Calculated properties

At the DFT (PBEsol) level, FeB2 (P6/mmm, #191) shows a lowest ω_opt(Γ) (< 0 if imaginary) of 300.2 cm⁻¹.